crystal & case & theory & remark & molecular ΔE$_{ads}$ (negative for binding) [eV] \\
\hline
methyl-functionalized amorphous SiO$_{2}$ (model of SiOCH) with 2.8 Si-CH$_{3}$/nm² and 1.4 OH/nm² & dichlorobis(cyclopentadienyl)hafnium adsorbed, 1.45 nm² of surface per supercell & HSE06-D3(BJ)//r²SCAN+rVV10 & not checked against measurements; one patch of a glass that a learned potential made; the slab may have a lower form & -1.05 \\